formula & system & method & remark & result \\
\hline
MFM capacitor at V = 0 (film: Pca21 HfO2 (111), both electrodes: Ru (0001)) & 6 cation planes thick, hcp Ru strained to fit the film, abrupt single-domain model, polarization counted from cubic fluorite, polarized from bottom to top, with one O vacancy just under cation plane 6 from the bottom (by its place in the cubic fluorite), on a site that is fourfold in the bulk, one per 45 Å², neutral cell & PBEsol on r2SCAN+rVV10 geometries & not checked against measurements; the vacancy moved to another sort of site, and these values are for that one & vacancy formation energy (relative to O2 at 0 K, uncorrected) 3.97 eV \\
ferroelectric orthorhombic (Pca2_1) Hf0.5Zr0.5O2(111) sandwiched between short-circuited Ir(111) electrodes & 6 cation planes thick, ordered alloy, fcc Ir strained to fit the film, abrupt single-domain model, polarization counted from cubic fluorite, polarized from bottom to top, with one O vacancy just under cation plane 2 from the bottom (by its place in the cubic fluorite), on a site that is fourfold in the bulk, one per 45 Å², neutral cell & r2SCAN+rVV10 & not checked against measurements; includes a local reversal of the film's polarization & vacancy formation energy (relative to O2 at 0 K, uncorrected) 4.46 eV \\
w-AlN(0001) parallel-plate capacitor (IrAl(110) plates, shorted, V = 0) & 8 cation planes thick, CsCl-type IrAl strained to fit the film, abrupt single-domain model, polarized from bottom to top, with one N vacancy in the outermost layer at the top interface, one per 83 Å², neutral cell & LDA on r2SCAN+rVV10 geometries & not checked against measurements; the electrode is strained by up to 5.8% & vacancy formation energy (relative to N2 at 0 K, uncorrected) 3.36 eV \\
MFM capacitor at V = 0 (film: Pca21 ZrO2 (111), both electrodes: Ru (0001)) & 6 cation planes thick, hcp Ru strained to fit the film, abrupt single-domain model, polarization counted from cubic fluorite, polarized from bottom to top, with one O vacancy just under cation plane 2 from the bottom (by its place in the cubic fluorite), on a site that is threefold in the bulk, one per 46 Å², neutral cell & PBEsol on r2SCAN+rVV10 geometries & not checked against measurements; includes a local reversal of the film's polarization; the defect may be spread over several sites; includes a slide or shear of the stack & vacancy formation energy (relative to O2 at 0 K, uncorrected) 4.59 eV \\
wurtzite AlN(0001) capacitor with short-circuited W(110) electrodes & 8 cation planes thick, bcc W strained to fit the film, abrupt single-domain model, polarized from bottom to top, with one N vacancy in the layer of cation plane 3 from the bottom, one per 42 Å², neutral cell & PBEsol on r2SCAN+rVV10 geometries & not checked against measurements & vacancy formation energy (relative to N2 at 0 K, uncorrected) 5.33 eV \\